compound & space group & case & functional & computed lowest direct band-gap energy E_dir [eV] \\
\hline
Mg2CdZnO4 & R-3m & +2% uniaxial strain along [0001] & HSE06 hybrid DFT & 3.283 \\
NaRbKAs & F-43m & - & HSE06 hybrid DFT & 0.539 \\